DFT results

first-order saddle point on the gas-phase protolysis pathway from In(CH3)2I + HI to In(CH3)I2 + CH4, singlet path / ωB97X-D3(BJ) / H···C separation in the nascent bond 1.64 Å / Mayer bond index for the forming H-C bond 0.23
first-order saddle point on the gas-phase protolysis pathway from Rh(CH2CHCH2)(CO)2 + HBr to RhBr(CO)2 + CH3CHCH2, singlet path / ωB97X-D3(BJ) / H···C separation in the nascent bond 1.55 Å / Mayer bond index for the forming H-C bond 0.27
the reactant complex of the gas-phase protolysis AlH(CH3)2 + (CH3)3CNH2 → AlH((CH3)3CNH)(CH3) + CH4, singlet / ωB97X-D3(BJ) / r(H–C) for the bond made in the reaction 2.84 Å / Mayer bond order of the new H–C bond made by the reaction 0.00
product complex of the gas-phase protolysis Rh(C2H4)2Cp + CH3CH2OH → Rh(CH3CH2O)(C2H4)2 + CpH, singlet / ωB97X-D3(BJ) / r(H–C) for the bond made in the reaction 1.10 Å / Mayer bond order of the new H–C bond made by the reaction 0.93
the reactant complex of the gas-phase protolysis Ga(C2H5)2(OH) + H2O → Ga(C2H5)(OH)2 + C2H6, singlet / ωB97X-D3(BJ) / r(H–C) for the bond made in the reaction 3.13 Å / Mayer bond order of the new H–C bond made by the reaction 0.00
the reactant complex of the gas-phase protolysis In(CH3)3 + CH3C(O)OH → In(CH3C(O)O)(CH3)2 + CH4, singlet / ωB97X-D3(BJ) / r(H–C) for the bond made in the reaction 2.04 Å / Mayer bond order of the new H–C bond made by the reaction 0.10
first-order saddle point on the gas-phase protolysis pathway from Nb(CH3)3Cl2 + N2H4 to Nb(NH2NH)(CH3)2Cl2 + CH4, singlet path / ωB97X-D3(BJ) / H···C separation in the nascent bond 1.43 Å / Mayer bond index for the forming H-C bond 0.41
reactant complex of the gas-phase protolysis WH2Cp2 + CH3CH2OH → WH2(CH3CH2O)Cp + CpH, singlet / ωB97X-D3(BJ) / r(H–C) for the bond made in the reaction 2.65 Å / Mayer bond order of the new H–C bond made by the reaction 0.00
the transition state of the gas-phase reaction Ru(C2H5)Cp(CO)2 + SiH3OH → Ru(OSiH3)Cp(CO)2 + C2H6, singlet path, step 2 of 2; second reactant: a molecular model of a lone silanol, in its smallest model; surface modeled: silica / ωB97X-D3(BJ) / r(H–C) for the bond made in the reaction 1.10 Å / Mayer bond order of the new H–C bond made by the reaction 0.98
product complex of the gas-phase protolysis Ir(CH2CHCHCH2)Cp + HI → Ir(CH2CHCHCH2)I + CpH, singlet / ωB97X-D3(BJ) / r(H–C) for the bond made in the reaction 1.10 Å / Mayer bond order of the new H–C bond made by the reaction 0.95
the transition state of the gas-phase protolysis Rh(EtCp)(CO)2 + CH3CH2OH → Rh(CH3CH2O)(CO)2 + EtCpH, singlet path; EtCpH: 1-ethylcyclopentadiene / ωB97X-D3(BJ) / H···C separation in the nascent bond 1.27 Å / Mayer bond index for the forming H-C bond 0.61
transition state of the gas-phase protolysis Rh(EtCp)(cod) + HI → Rh(cod)I + EtCpH, singlet path; EtCpH: 1-ethylcyclopentadiene, cod: 1,5-cyclooctadiene / ωB97X-D3(BJ) / H···C separation in the nascent bond 1.41 Å / Mayer bond index for the forming H-C bond 0.40
product complex of the gas-phase protolysis Rh(CH2CHCHCH2)Cp + CH3SH → Rh(CH2CHCHCH2)(CH3S) + CpH, singlet / ωB97X-D3(BJ) / r(H–C) for the bond made in the reaction 1.10 Å / Mayer bond order of the new H–C bond made by the reaction 0.94
the transition state of the gas-phase protolysis Al(CH3)3 + HBr → Al(CH3)2Br + CH4, singlet path / ωB97X-D3(BJ) / H···C separation in the nascent bond 1.73 Å / Mayer bond index for the forming H-C bond 0.17
the transition state of the gas-phase protolysis Ga(C2H5)2(NH2) + NH3 → Ga(C2H5)(NH2)2 + C2H6, singlet path / ωB97X-D3(BJ) / H···C separation in the nascent bond 1.44 Å / Mayer bond index for the forming H-C bond 0.43
reactant complex of the gas-phase protolysis MoCp2Cl2 + CH3OH → Mo(CH3O)CpCl2 + CpH, singlet / ωB97X-D3(BJ) / r(H–C) for the bond made in the reaction 2.93 Å / Mayer bond order of the new H–C bond made by the reaction 0.00
transition state of the gas-phase protolysis Pt(CH3)2(cod) + (CH3)2NNH2 → Pt(CH3N(CH3)NH)(CH3)(cod) + CH4, singlet path; cod: 1,5-cyclooctadiene / ωB97X-D3(BJ) / H···C separation in the nascent bond 1.42 Å / Mayer bond index for the forming H-C bond 0.50